DFT results

BaSrZn6In (space group P3m1)
functional: DFT (PBEsol)
electronic density of states near the Fermi level (within about 0.4 eV): 0.467 states/eV per atom

Rb2TeO2F4 (space group I4/m)
functional: evGW@r²SCAN
computed min. direct gap: 8.534 eV
median optical transition energy E_med: 18.81 eV